First-principles data

ordered Pb2ZnSe2.5Te0.5 in #164; MACE-MPA-0 (machine-learned potential); V/N: 27.0 Å³/atom
GeNb2GaSb2 in #115; mBEEF; heat of formation: -0.40 eV per atom
Ti3In in #59; r2SCAN; electron-phonon resistivity at 300 K: 67.5 μΩ cm
Al3PAs2 in #186; GFN1-xTB (tight binding); G_H: 31.04 GPa; E_VRH: 80.88 GPa; elastic stiffness coefficient c11: 113.9 GPa; elastic stiffness coefficient c12: 52.96 GPa; elastic stiffness coefficient c13: 36.18 GPa; elastic stiffness coefficient c33: 137.0 GPa
BeCuAgGeS4 in #82; PET-MAD-S 1.6 (machine-learned potential); V/N: 18.5 Å³/atom
YC3O6H3 in #160; PBEsol; heat of formation: -1.50 eV per atom
monoclinic germanium monoarsenide in #12; r2SCAN+D3(BJ); mean nearest-neighbour (NN) distance of germanium for a coordination number of 4: 2.453 Å
CaY2Cu2Au in I4mm; PBEsol (remark: without LO-TO splitting); ω_max(Γ): 201 cm^-1
InAl6P7 in #44; r2SCAN (remark: doubtful); electron effective mass: 0.34 mₑ
TiIr7 in #225, (001) biaxial strain, ε = -2%; HSE06; calculated energy band gap: 0.00 eV
ZrAuAl in #216; PBEsol; VRH Poisson's ratio: 0.305; longitudinal sound velocity v_l (polycrystalline): 4.892 km/s; polycrystalline transverse sound velocity: 2.592 km/s; elastic-constant Debye temperature T_D: 316.0 K
ZrNb2Si2C5 in #156; PBEsol; lowest Γ-point phonon frequency excluding acoustic modes (imaginary reported as negative): 27.02 cm^-1
InCu2Sn4 in #166; r2SCAN; lattice parameter a: 4.468 Å; lattice constant c: 27.89 Å; calculated density: 7.405 g/cc; average nearest-neighbor distance: 2.753 Å; minimum distance from In to its nearest neighbors: 2.789 Å; maximum distance from In to its first-shell neighbors: 3.112 Å
MgZn3Se4 in R3m, on the lattice of CdZn3Se4; HSE06 (remark: without LO-TO splitting); ω_max(Γ): 308 cm^-1
ZrVSe2Te2 in #10, lattice fixed to that of ZrHfSe2Te2; rVV10; lowest Γ-point phonon frequency excluding acoustic modes (imaginary reported as negative): 67.96 cm^-1
Ag2TiSe3 in #44; r2SCAN; lowest Γ-point phonon frequency excluding acoustic modes (imaginary reported as negative): 30.77 cm^-1; ε_∞ (isotropic average): 9.036; static refractive index n(0) averaged over directions: 3.006